Computed values

Task: estimate the HSE06 result for a neutral Nb vacancy defect (site 2 of 4) in Nb6WIr (Amm2, No. 38) (relative to the pure elements, supercell of 32 atoms) (remark: doubtful: it includes the strain energy of another functional's geometry).
Answer: formation energy 2.68 eV